With r2SCAN, we obtain for a (103)-oriented surface of HgIn2SnP4 (space group No. 121) a γ_surf of 0.66 J/m^2.
With r2SCAN, we obtain for Mn2FeAg2 (space group No. 129) a calculated band gap of 0.00 eV.